Nb12AlSn3 in Pmmm
functional: DFT (r2SCAN)
⟨q_Bader⟩(Nb): 0.25 e
⟨q_Bader⟩(Al): -0.01 e
⟨q_Bader⟩(Sn): -1.01 e